With PBE+D3(BJ), we obtain for C<sub>2</sub>MnO<sub>6</sub> (No. 14) (↑↓↑↓ spin stacking of (001) planes) a calculated energy band gap of 1.99 eV.
With PW91, we obtain for Al<sub>3</sub>N<sub>2</sub>P (No. 36) a calculated energy band gap of 2.53 eV.
With r²SCAN, we obtain for GaIn<sub>3</sub> (No. 65) (external pressure of 4 GPa) a calculated energy band gap of 0.00 eV.
Calculations on a sheet of WMoS4 with GGA-PBE yield a calculated energy band gap of 1.70 eV.
With HSEsol, we obtain for Se<sub>6</sub>Sn<sub>3</sub>Te<sub>2</sub>Zr (No. 6) a calculated energy band gap of 0.00 eV.
Calculations on SbScSe<sub>2</sub>Te (No. 160) with r2SCAN+rVV10 yield a calculated energy band gap of 0.89 eV.
Calculations on CGeSi<sub>2</sub> (No. 160) (uniaxial ε_[0001] = +3%, ε<sub>⊥</sub> = 0) with GGA-PBE yield a calculated energy band gap of 0.00 eV.
With GGA-PBEsol, we obtain for AlAuO<sub>6</sub>Zr<sub>2</sub> (No. 25) (external pressure of 5 GPa) a calculated energy band gap of 0.80 eV.